low-density a-InGaZnO₄ model with ρ = 4.75 g·cm⁻³, Zn atom (bonded to 4 O at 1.94 to 2.11 Å), quenched, defect-free, sample ID 6 | HSE06 on r2SCAN geometries (remark: such values missed their lab check; a learned potential made the glass; the sign means little, as η is near 1) | QCC C_Q for Zn-67 -22.4 MHz